Simulation summary

one He atom on free-standing graphene with a divacancy whose 4 rim atoms each carry one H, TS geometry for crossing the membrane / r2SCAN+rVV10 / highest harmonic normal-mode frequency of the guest with all host atoms fixed 764 cm-1 / 2nd highest harmonic vibrational frequency of the guest (sheet fixed) 739 cm-1 / ν‡ along the reaction coordinate (sheet held fixed) 341 cm-1
single silicon atom on a perfect, unsupported monolayer of hexagonal BN, TS geometry for crossing the membrane / r2SCAN+rVV10 (remark: bonds of the sheet break open) / highest harmonic normal-mode frequency of the guest with all host atoms fixed 645 cm-1 / 2nd highest harmonic vibrational frequency of the guest (sheet fixed) 468 cm-1 / 3rd highest harmonic wavenumber of the guest with the sheet frozen 192 cm-1
one Cl atom on free-standing graphene with a divacancy whose 4 rim atoms are replaced by O, in the landing configuration / r2SCAN+rVV10 / highest harmonic normal-mode frequency of the guest with all host atoms fixed 187 cm-1 / 2nd highest harmonic vibrational frequency of the guest (sheet fixed) 122 cm-1 / 3rd highest harmonic wavenumber of the guest with the sheet frozen 114 cm-1
one Cl atom on free-standing monolayer h-BN, single B vacancy with 3 rim atoms replaced by O, TS geometry for crossing the membrane / r2SCAN+rVV10 (remark: bonds of the sheet break open) / highest harmonic normal-mode frequency of the guest with all host atoms fixed 500 cm-1 / 2nd highest harmonic vibrational frequency of the guest (sheet fixed) 359 cm-1
Br/1H-WSe₂ (one Br atom, pristine free-standing monolayer), in the landing configuration / r2SCAN+rVV10 (remark: within the noise) / highest harmonic normal-mode frequency of the guest with all host atoms fixed 98 cm-1 / 2nd highest harmonic vibrational frequency of the guest (sheet fixed) 11 cm-1 / harmonic vibrational frequency of the guest, 3rd highest, sheet atoms fixed, negative = imaginary -11 cm-1